formula & symmetry & case & method & remark & result \\
\hline
Hf$_{2}$BN & P2$_{1}$/m & - & MS0 & - & calculated energy gap 0.00 eV \\
Ra$_{2}$TeF$_{2}$ & I4/mmm & - & r2SCAN+D3(BJ)-ATM & - & formation enthalpy -3.28 eV/atom \\
GaInYN$_{3}$ & - & (100) film, ≈11-Å-thick layer with the outermost N substituted by P, indices in the ordered crystal's lattice basis & HISS & - & calculated minimum direct band gap 1.562 eV \\
manganese dicyanamide & P4₂/mnm & - & mBEEF & not the ground state & calculated maximum gap around the Fermi energy 2.973 eV; calculated energy gap between occupied and unoccupied states 2.973 eV \\